Simulation summary

[r2SCAN meta-GGA] Ti4Au6N3 in R-3m, face: (0 0 1), rich: Au: surface formation energy of the most stable termination of the (001) facet at the upper limit of the gold chemical potential = 0.90 J m⁻², WF of the (001) termination with the lowest surface energy at the Au-rich chemical potential limit = 4.89 eV